When Y3Se in #187 is calculated with r2SCAN+rVV10, the volume is 29.2 Å³ per atom.